Simulation summary

PBE predicts that the (100) monoclinic RuNiSi4 surface [C2/m, #12] (d_slab = 18.8 Å) has a N(E) within ~0.2 eV of EF of 0.344 states/eV per atom.